Task: estimate the r2SCAN meta-GGA result for the Y3Se2(10-11) surface (space group R-3c, rhombohedral) (8.5 Å slab).
Answer: vacuum work function 3.04 eV

Q: What does r2SCAN+SOC give for the Y3AuAl3Si2(10-10) surface (space group P-62m, hexagonal) (12.0 Å slab)?
A: The vacuum work function is 2.86 eV.

Task: estimate the DFT (PBEsol) result for the Au4InSn2(010) surface (space group Pbam, orthorhombic) (10.4 Å slab).
Answer: vacuum work function 4.52 eV

Task: estimate the HSE06 hybrid DFT result for the (10-10) surface of NbCo2 (space group P63/mmc) (12.2 Å film) (remark: doubtful).
Answer: vacuum work function 4.09 eV

Q: What does r2SCAN+rVV10 give for the Co2Pt3Ni4(001) surface (space group C2/m, monoclinic) (11.1 Å slab)?
A: The vacuum work function is 4.98 eV.

Q: What does r2SCAN meta-GGA give for the (100) surface of HfNb2Mo8 (space group C2/m) (7.8 Å film)?
A: The vacuum work function is 3.90 eV.

Q: What does BLYP give for the CaCuIn2(010) surface (space group Cmcm, orthorhombic) (5.3 Å slab) (remark: doubtful)?
A: The vacuum work function is 2.81 eV.

Task: estimate the HISS+SOC result for a sheet of ZrNbSe4 (space group P2/m) (2 layers) (remark: doubtful).
Answer: vacuum work function 5.24 eV